Computed values

Q: What does HSEsol give for ScAgCuZn (F-43m)?
A: The lowest zone-center optical phonon frequency (negative if imaginary) is 99.14 cm^-1.

Q: What does DFT (r2SCAN) give for monoclinic ordered Sn0.375Si0.375Ge0.25 (Cm, monoclinic)?
A: The density of states within about 0.4 eV of the Fermi energy is 0.047 states/eV per atom and the E_mix (ref. Si3Ge and Sn3Ge, both C2/m) is 91.27 meV per atom.

Q: What does hybrid DFT (HSE06) give for rhombohedral Ca2NiRh3 (R-3m, rhombohedral)?
A: The compression modulus is 125 GPa.

Task: estimate the SevenNet-l3i5 (machine-learned potential) result for orthorhombic BaCa2S3 (Immm, orthorhombic).
Answer: arithmetic mean of the Voigt and Reuss shear moduli 23.44 GPa, VRH Young's modulus 59.76 GPa, isotropic Poisson ratio (VRH) 0.275, polycrystalline P-wave velocity 4.934 km s⁻¹, transverse acoustic velocity v_T in polycrystalline form 2.749 km s⁻¹ and elastic Debye temperature θ_D 300.2 K

Task: estimate the HSE12s result for trigonal Al2AsIn4Sb5 (P3m1, trigonal).
Answer: calculated E_g^dir 0.302 eV

Q: What does DFT-LDA give for Cr2AlGaS6 (Cm) (remark: doubtful)?
A: The hole conductivity effective mass (directional harmonic mean) is 1.794 m_0.

Task: estimate the AM05 result for tetragonal Al3RhRu2 (P4/mmm, tetragonal).
Answer: formation energy from the elements -0.79 eV/atom

Q: What does HSE03 give for ZrVSn (I4/mmm)?
A: The volume is 19.3 Å3/atom.